Computed values

| crystal | space group | functional | magnetic moment per atom [μB/atom] |
|---|---|---|---|
| Ni2HTeO6 | P1 | r2SCAN+U | 0.00 |